Formula  Symmetry  Functional  Calculated energy gap [eV]
Be$_{2}$Ge$_{3}$O$_{8}$  #14  HSE06 hybrid DFT  4.81